At the r2SCAN+rVV10 level, untwisted double-layer MoS<sub>2</sub> with staggered AbA BcB stacking order (layers pressed together at 1 GPa, registry given from bottom to top, anions as capital letters) (remark: not checked against measurements) shows a perpendicular distance between facing atomic planes of neighbouring layers of 2.990 angstrom, an out-of-plane potential difference (top minus bottom, in vacuum) of -69.9 mV, a wavenumber of the rigid-layer shear mode of 24.8 cm⁻¹, an interlayer breathing frequency ω<sub>LB</sub> in the rigid-layer model of 43.0 cm⁻¹, an energy splitting of the two highest occupied bands at K of 75 meV and a ΔV (electrostatic potential averaged over atomic sites, top layer − bottom layer) of -67.9 mV.
According to r²SCAN, Zr solute at the (10-12)[1-210] symmetrical tilt grain boundary in hcp Ru (one solute per 0.69 nm² of boundary area) (remark: only its sign was checked against measurements) has a solute-induced change in the work of separation per solute atom in the Rice-Wang model, lowest-energy site on either fracture surface (negative = embrittling) of -0.58 eV and a segregation-induced change in ideal work of fracture per unit area, solute at its most stable site on either fracture surface of -0.14 J m⁻².
According to r2SCAN+rVV10, SiMe2(OMe)2 adsorbed on hydroxylated α-Al2O3(0001), with 15.3 bridging OH per nm² (adsorbed without dissociation, 0.73/nm²) has a shortest O-H···O hydrogen bond length, from surface H to acceptor O of 1.95 angstrom, a maximum change in Si–C bond length upon adsorption of -0.012 angstrom and a maximum change in C–O bond length upon adsorption of 0.012 angstrom.
At the GGA-PBEsol level, Hf<sub>0.5</sub>Zr<sub>0.5</sub>O<sub>2</sub>, tetragonal, S.G. P42/nmc, 3.12% of cation sites occupied by Te (stress-free, Zr<sub>16</sub>Hf<sub>15</sub>TeO<sub>64</sub> SQS supercell, one configuration) (remark: not checked against measurements) shows an average ion-clamped dielectric constant ε<sub>∞</sub> of 5.49.
At the r²SCAN level, wurtzite GaN with Li on 2.08% of the cation sites and Si on 4.17% of the cation sites (stress-free, one quasi-random Ga45Si2LiN48 cell) (remark: not checked against measurements) shows an a-axis length of 3.174 angstrom and a c of 5.167 angstrom.
According to r2SCAN-D4//ωB97X-D3(BJ), gaseous FeCl3 (name: iron trichloride) (remark: not checked against measurements) has a vertical ionisation energy (VIE) of 10.97 eV, an electron affinity (vertical) of 3.44 eV, an AEA of 3.59 eV and a VDE of the anion of 3.84 eV.
According to HSE06 on r2SCAN geometries, InGaZnO4 (R3m) with Si on 11.1% of the Ga sites (1.4×10²¹ cm⁻³) (crystal with Ga and Zn in separate layers, periodic array of neutral dopants, at the undoped r2SCAN lattice, no spin-orbit coupling) (remark: this method missed its lab check) has a calculated bandgap shift of the undoped host with the same number of added electrons and a uniform compensating background of -0.130 eV, an optical bandgap increase of the undoped host with as many excess electrons in a homogeneous neutralizing background of 1.257 eV, an optical effective mass of the undoped host with the same number of electrons added in a jellium background of 0.443 m₀ and an unscreened Drude plasma energy with the dopants replaced by jellium at the same free-electron density of 2.06 eV.
At the r2SCAN+rVV10 level, the reaction Hf-O + H2O → Hf-OH + H-O of one molecule with one Hf-O bond in amorphous Hf2Si2O5N2 (at one 2.36 Å bond picked as typical, with the attacked Hf bonded to 6 O and 1 N, and the leaving O to 3 Hf at angles of 91° and 124° to the bond, in the product) (remark: a learned potential made the glass; other bonds change too) shows a Hf–O distance (attacked atom to leaving atom) of 3.14 angstrom, an interatomic distance from the attacked Hf center to the O of the reacting molecule of 2.14 angstrom, an O(molecule)–H(transferred) distance of 1.65 angstrom and a distance between the leaving O and the transferred H of 1.00 angstrom.
According to a collision-limit estimate on PBE0-D3(BJ), the gas-phase reaction LaCp2(NCO) → LaCp2 + NCO (remark: not checked against measurements) has a log10 of the upper limit to the high-pressure-limit rate constant (s⁻¹) at 200 °C of -38.3, a log10 of the upper limit to the high-pressure-limit rate constant (s⁻¹) at 300 °C of -28.6 and a log10 of the upper limit to the high-pressure-limit rate constant (s⁻¹) at 400 °C of -21.8.
At the r2SCAN+rVV10 level, the reaction O-SiH(NMe2)2* + H2O + H2O → O-SiH(NMe2)(OH)* + HNMe2 + H2O (co-reactant's ligand exchange; following O-H* + SiH(NMe2)3 → O-SiH(NMe2)2* + HNMe2; the grafted Si is bonded to one O of the surface) on hydroxylated (101) surface of α-cristobalite SiO<sub>2</sub>, 4.9 OH nm⁻², all single silanols (1.63 nm² simulation cell) shows a TS distance between the H and O atoms that become bonded of 1.58 angstrom, a TS distance between the H and N atoms that become bonded of 1.07 angstrom, a TS distance between the Si and O atoms that become bonded of 2.31 angstrom, a transition-state interatomic distance of the O–H bond broken in the reaction, smaller of two values of 1.01 angstrom, a transition-state interatomic distance of the O–H bond broken in the reaction, larger of two values of 1.58 angstrom and a transition-state interatomic distance of the Si–N bond broken in the reaction of 1.89 angstrom.
According to RPBE//rev-vdW-DF2, the reaction MoCp2Cl2* + AlH3* → MoCp2Cl* + AlH3Cl* on Mo(110) (remark: this method puts whole depositions too far uphill; a bond is so stretched that an adsorbate may be little more than its pieces) has a reaction energy with each species adsorbed separately of -2.31 eV.
At the HSE06-D3(BJ) level, the band of the N-H stretch of hydrogen-bonded NH2 bonded to Al (one mode per cell) at the reacting site after the step N-H* + HfCl4 → N-HfCl3* + HCl on AlN(10-10), with one NH2 on each top Al and one H on each top N (0.9 nm² cell) (remark: not checked against measurements; the product may have lower forms) shows an infrared intensity I<sub>⊥</sub> (per cell, field perpendicular to the surface plane) of 1.7 km/mol.
According to HSE06 on r2SCAN geometries, an O atom (bonded to 1 In and 2 Ga; 3.02 Å from the defect) at an O vacancy holding one H (charge +1; as H on metal; the missing O was bonded to 1 In and 2 Ga; nearest metals Zn at 2.0 Å, In at 2.3 Å, Ga at 2.7 Å, Ga at 3.1 Å and Ga at 3.4 Å) in amorphous multicomponent oxide with In, Ga and Zn cations in a mole ratio of 1:4:1 (remark: such values missed their lab check; a learned potential made the glass; includes a lasting rearrangement of the glass) has a ¹⁷O quadrupolar coupling constant C_Q of 6.46 MHz.
According to LAK on r2SCAN geometries, an In atom (with a share of the trapped electrons; neighbours O at 2.10, 2.18, 2.23 and 2.26 Å; nearest metal In at 2.79 Å; 2.48 Å from the defect) at interstitial H (charge -1; as a hydroxyl; nearest metals In at 2.5 Å, Zn at 2.7 Å, Zn at 2.7 Å, Zn at 2.7 Å and Zn at 2.7 Å) in amorphous multicomponent oxide with In, Ga and Zn cations in a mole ratio of 1:1:4 (remark: such values missed their lab check, which had only other elements; a learned potential made the glass; metals trap two of the electrons, and in HSE06 such forms are almost never as stable as charge +1; includes a lasting rearrangement of the glass) has a C_Q(¹¹⁵In) of 172 MHz and a η (EFG) of 0.60.
According to r2SCAN+rVV10, the reaction Si-O + HCl → Si-Cl + H-O of one molecule with one Si-O bond in vitreous Si<sub>2</sub>N<sub>2</sub>O (at one 1.63 Å bond picked for a low transition state and for a low product, with the attacked Si bonded to 3 O and 1 N, and the leaving O to 2 Si at an angle of 120° to the bond, with the molecule beside it, before it reacts) (remark: a learned potential made the glass) has a net atomic charge on the attacked Si (Bader) of 3.19 e, a net atomic charge of the leaving O from Bader analysis of -1.63 e, an atoms-in-molecules (AIM) net charge of the molecule's chlorine of -0.43 e and a QTAIM charge of the transferred H atom of 0.41 e.
At the r²SCAN level, oxygen trapped by the carbon vacancy in Ti<sub>2</sub>AlC (P6<sub>3</sub>/mmc, no. 194) (O coordinated by 6 Ti) (remark: rough, from a coarse k-mesh) shows a V<sub>rel</sub> of -5.3 Å³.
According to harmonic transition-state theory on optB88-vdW//rev-vdW-DF2, Al(CH<sub>2</sub>CHCH<sub>2</sub>)I<sub>2</sub>(ads) → AlI<sub>2</sub>(ads) + CH<sub>2</sub>CHCH<sub>2</sub>(ads) on mixed-terminated (Al/Rh) RhAl(110) (remark: the same calculation in rev-vdW-DF2 missed its lab check on barriers; a pose with a barely broken bond is lower) has a log10 of the reverse rate coefficient in s⁻¹ per surface site at 300 °C, for unit coverages of the reacting species of 5.9.
According to r2SCAN+rVV10, tetragonal (P42/nmc) HfO2 with Si on 3.12% of the cation sites and uncompensated vacancies on 1.56% of the O sites (stress-free, one quasi-random Hf31SiO63 cell) has an average volume per cation of 32.82 Å³.
At the LAK on r2SCAN geometries level, an O atom (bonded to 2 Ga and 1 Zn; 3.69 Å from the defect) at an O vacancy holding two H (charge 0; as two H on metals; the missing O was bonded to 1 Ga and 3 Zn; nearest metals Ga at 1.8 Å, Zn at 2.0 Å, Zn at 2.2 Å, Zn at 2.2 Å and Ga at 3.0 Å) in amorphous In-Ga-Zn oxide (In:Ga:Zn = 1:3:2) (remark: such values missed their lab check; a learned potential made the glass) shows a ¹⁷O quadrupolar coupling constant C_Q of 4.34 MHz.
At the HSE level, YIrGe<sub>2</sub> (Immm, no. 71) (structure optimized with r2SCAN, axes chosen so that c > b > a) shows a product of bulk resistivity and electron mean free path for current along a, with constant mean free path of 13.4 ×10⁻¹⁶ Ω m², a ρλ along the b axis at constant λ of 55.8 ×10⁻¹⁶ Ω m², a resistivity–mean free path product for transport along c, constant-λ approximation of 44.8 ×10⁻¹⁶ Ω m² and a ρλ product (constant mean free path, from the direction-averaged conductivity) of 26.1 ×10⁻¹⁶ Ω m².
According to r2SCAN + spin-orbit coupling, A15 Mo<sub>3</sub>Ga (Pm-3n, no. 223) (r2SCAN-relaxed structure) has an average Fermi velocity of 5.07 ×10⁵ m/s.
At the HSE level, monoclinic (P21/c) HfO2 with Er on 6.25% of the cation sites and compensating vacancies on 1.56% of the O sites (stress-free, one quasi-random Hf30Er2O63 cell) shows a mean static dielectric constant at fixed strain of 16.7, a smallest principal static relative permittivity, strain-clamped of 14.4, an intermediate principal static dielectric constant at constant strain of 17.1 and a maximum principal value of the clamped static dielectric tensor (constant strain) of 18.6.
At the RPBE//r2SCAN+rVV10 level, the reaction O-Hf(NMe2)3* + H2O → O-Hf(NMe2)2(OH)* + HNMe2 (co-reactant's ligand exchange; following O-H* + Hf(NMe2)4 → O-Hf(NMe2)3* + HNMe2; the grafted Hf is bonded to one O and one OH of the surface) on amorphous HfO<sub>2</sub> with 6.7 OH/nm² (1.19 nm² simulation cell) (remark: not checked against measurements; one patch of a glass that a learned potential made) shows an adsorption energy before reaction (negative if bound) of -0.21 eV, an overall reaction energy, from separated reactants to separated products of -1.14 eV, a reaction energy from separated reactants to adsorbed products, before desorption of -0.88 eV and a desorption energy of the volatile product of -0.26 eV.
According to rev-vdW-DF2//r2SCAN+rVV10, cubic TaN(100), bare before modification, with each of 5.2 N per nm² replaced by 3 F (in-plane supercell area: 0.77 nm2) (remark: a rebuilt layer, which a real surface needn't reach; r2SCAN+rVV10's magnetism here may be an artefact; the slab may be too thin; the starting surface has a lower form) has a Φ of 4.29 eV and a work function change upon surface modification of 0.78 eV.
At the RPBE level, an isolated Ni adatom on Ni(100) shows a shortest interatomic distance to Ni at the top of the lowest hopping barrier of 2.24 angstrom, a height h at the TS of the most favorable hop, above the top atom of the clean surface of 1.75 angstrom, a Bader charge at the transition state of the lowest-barrier hop of 0.05 e and an unsigned Hirshfeld spin moment of the adatom in the transition state for the easiest hop of 0.92 μB.
At the PBE0-D3(BJ) level, the gas-phase reaction ZrCl3(NiPr2) → ZrCl3 + NiPr2 shows a Zr-N internuclear distance to the outgoing ligand in the undissociated reactant of 1.967 angstrom, a total WMBO to the leaving ligand of 1.16, a reciprocal of the compliance constant of the bond that breaks of 367 N/m, a net Bader charge on the leaving group in the reactant of -0.41 e and an electronic dissociation energy with fragments kept at their geometries in the reactant of 422 kJ/mol.
At the rev-vdW-DF2//r2SCAN+rVV10 level, the etch step (*Si)3Si(CH3) + H2O(g) + H2O(g) → (*Si)2Si(CH3)(OH) + *SiH + H2O(g) (H2O breaking the Si-Si back bond, with a second H2O as the proton's relay) on Si(111):CH<sub>3</sub> (one CH<sub>3</sub> bound to each first-layer Si) (lateral cell size: 1.15 nm²) (remark: not checked against measurements) shows an E<sub>coads</sub> (both molecules before reaction, negative when bound) of -0.45 eV, an energy of the separated products relative to the separated reactants of 0.82 eV, a reaction energy from separated reactants to adsorbed products of 0.52 eV and an E<sub>des</sub> of the gaseous product of 0.30 eV.
At the r2SCAN-D4//ωB97X-D3(BJ) level, gaseous ZrCl3(NHMe) (name: trichloro(methylamido)zirconium) (remark: not checked against measurements) shows a vertical ionisation energy (VIE) of 9.39 eV, an adiabatic ionization potential of 8.79 eV, an electron affinity (vertical) of 0.48 eV, an AEA of 0.94 eV and a VDE of the anion of 1.46 eV.
According to PBE0-D3(BJ), gaseous [Pb(OiPr)2]2 has a dipole moment of 0.01 D, an E<sub>HOMO</sub> of -6.68 eV, a calculated E<sub>gap</sub> (HOMO-LUMO) of 5.56 eV, a zero-point energy (ZPE) of 1024.8 kJ/mol, an absolute entropy at 298 K (standard state) of 742 J/(mol K) and a harmonic ν̃ of the most intense IR band of 1151 cm⁻¹.
According to r2SCAN-D4//PBE0-D3(BJ), the gas-phase reaction SiCl2(PMe3) → SiCl2 + PMe3 (remark: not checked against measurements) has a reaction enthalpy for bond cleavage at 298 K of 119.3 kJ/mol.
At the ωB97X-D3(BJ) level, gaseous NFBr⁺ (singlet, cation of: bromofluoronitrogen) shows an ω_1 (harmonic, 3 modes in ascending order) of 430 cm⁻¹, an ω_2 (harmonic, 3 modes in ascending order) of 847 cm⁻¹ and an ω_3 (harmonic, 3 modes in ascending order) of 1209 cm⁻¹.
At the scalar-relativistic CCSD(T) level, an isolated neutral Be–Al atom pair (lowest-energy state found, with respect to the isolated atoms) (remark: not checked against measurements) shows an E<sub>int</sub> at R = 0.6 Å of 107.8 eV, an E<sub>int</sub> at R = 0.7 Å of 67.22 eV, an E<sub>int</sub> at R = 0.8 Å of 44.62 eV, an E<sub>int</sub> at R = 0.9 Å of 31.26 eV, an E<sub>int</sub> at R = 1 Å of 22.73 eV and an E<sub>int</sub> at R = 1.1 Å of 16.78 eV.